With r²SCAN with HSE06's shift, we obtain for SiSe glass (atomic ratio Si:Se = 10:90) (remark: a learned potential made the glass) a refractive index at 1550 nm of 2.454.
With r²SCAN with HSE06's shift, we obtain for Ge–Si–Te–S glass (31 at.% Ge, 19 at.% Si, 19 at.% Te and 31 at.% S) (remark: a learned potential made the glass) a refractive index at 1550 nm of 3.073.
With r²SCAN with HSE06's shift, we obtain for Si-Y-O-N glass (cation ratio Si:Y = 93:7, N/(N+O) = 0.69) (remark: a learned potential made the glass) a calculated Tauc gap of 4.77 eV and a refractive index at 633 nm of 1.898.
With r2SCAN, we obtain for amorphous Si91Al9 oxide (remark: a learned potential made the glass) a static dielectric constant of 3.97.
Calculations on glassy Fe–Nb–P (75 at.% Fe, 10 at.% Nb and 15 at.% P) with r2SCAN (remark: a learned potential made the glass) yield a mass density of 7.431 g/cm³, a mean coordination number of 12.3, a bond length averaged over all bonds of 2.608 Å and a ΔE_form of -0.0744 eV per atom.
With r²SCAN+rVV10, we obtain for ZrTiBiOx glass (Zr:Ti:Bi = 59:23:18) (remark: a learned potential made the glass) a mass density of 5.916 g/cm³, a Young's modulus (Y) of 111 GPa, a ⟨CN_cation⟩ of 6.20, a bond length averaged over all bonds of 2.130 Å and a ΔE_form of -3.22 eV per atom.
With r2SCAN, we obtain for amorphous La78Ta14Zr8 oxide (remark: a learned potential made the glass) a static dielectric constant of 26.3.
With r²SCAN+rVV10, we obtain for ZnGeWOx glass (Zn:Ge:W = 71:15:14) (remark: a learned potential made the glass) a mass density of 5.782 g/cm³, a Young's modulus (Y) of 82.1 GPa, a ⟨CN_cation⟩ of 4.38, a bond length averaged over all bonds of 1.931 Å and a ΔE_form of -1.78 eV per atom.
Calculations on amorphous Sb40Se46S14 with r2SCAN (remark: a learned potential made the glass) yield a static dielectric constant of 27.0.
Calculations on GaSnZnOx glass (Ga:Sn:Zn = 37:37:26) with r²SCAN with HSE06's shift (remark: a learned potential made the glass) yield a refractive index at 633 nm of 2.003.
With r2SCAN, we obtain for Si-Mg-O-N glass (cation ratio Si:Mg = 54:46, N/(N+O) = 0.38) (remark: a learned potential made the glass) a static dielectric constant of 8.92.
Calculations on Ge–As–S glass (30 at.% Ge, 27 at.% As and 43 at.% S) with HSE06 (remark: a learned potential made the glass) yield a calculated band gap E_g excluding band-tail states of 2.24 eV.
Calculations on Ge–Se–S glass (26 at.% Ge, 52 at.% Se and 22 at.% S) with r²SCAN with HSE06's shift (remark: a learned potential made the glass; this method failed a lab check: Tauc gap, between like materials) yield a calculated Tauc gap of 1.97 eV.
With r2SCAN, we obtain for Ag–Te–Se glass (5 at.% Ag, 40 at.% Te and 55 at.% Se) (remark: a learned potential made the glass) a static dielectric constant of 29.0.
With r²SCAN+rVV10, we obtain for titanium niobium oxide glass (Nb/(Ti+Nb) = 0.12) (remark: a learned potential made the glass) a mass density of 4.005 g/cm³, a Young's modulus (Y) of 107 GPa, a ⟨CN_cation⟩ of 5.56, a bond length averaged over all bonds of 1.935 Å and a ΔE_form of -3.22 eV per atom.
Calculations on Si0.417C0.133N0.45:H glass (40 at.% H, ρ = 2.285 g/cm³) with r2SCAN (remark: a learned potential made the glass) yield a static dielectric constant of 6.25.
Calculations on Ge–Si–Se glass (26 at.% Ge, 29 at.% Si and 45 at.% Se) with r²SCAN+rVV10 (remark: a learned potential made the glass) yield a mass density of 3.870 g/cm³, a Young's modulus (Y) of 32.4 GPa, a mean coordination number of 3.09, a bond length averaged over all bonds of 2.388 Å and a ΔE_form of -0.146 eV per atom.
With r²SCAN with HSE06's shift, we obtain for amorphous Ge16Sb5Se50Te29 (remark: a learned potential made the glass; this method failed a lab check: Tauc gap, between like materials) a calculated Tauc gap of 1.08 eV.
With r²SCAN with HSE06's shift, we obtain for amorphous Sb35As5Se60 (remark: a learned potential made the glass; this method failed a lab check: Tauc gap, between like materials) a calculated Tauc gap of 1.41 eV.
With r²SCAN+rVV10, we obtain for hafnium lanthanum titanium oxide glass (La/(Hf+La+Ti) = 0.12, Ti/(Hf+La+Ti) = 0.1) (remark: a learned potential made the glass) a mass density of 8.589 g/cm³, a Young's modulus (Y) of 142 GPa, a ⟨CN_cation⟩ of 6.52, a bond length averaged over all bonds of 2.155 Å and a ΔE_form of -3.70 eV per atom.
Calculations on Si-Al-Y-O-N glass (cation ratio Si:Al:Y = 62:30:8, N/(N+O) = 0.45) with r2SCAN (remark: a learned potential made the glass) yield a static dielectric constant of 8.38.
Calculations on Ge–As–Sb–S glass (11.5 at.% Ge, 24 at.% As, 11 at.% Sb and 53.5 at.% S) with HSE06 (remark: a learned potential made the glass) yield a calculated band gap E_g excluding band-tail states of 2.41 eV.
Calculations on SiMgOx glass (Si:Mg = 64:36) with r2SCAN (remark: a learned potential made the glass) yield a static dielectric constant of 5.93.
Calculations on Si-La-O-N glass (cation ratio Si:La = 64:36, N/(N+O) = 0.2) with r2SCAN (remark: a learned potential made the glass) yield an energy of formation per atom of -2.819 eV per atom.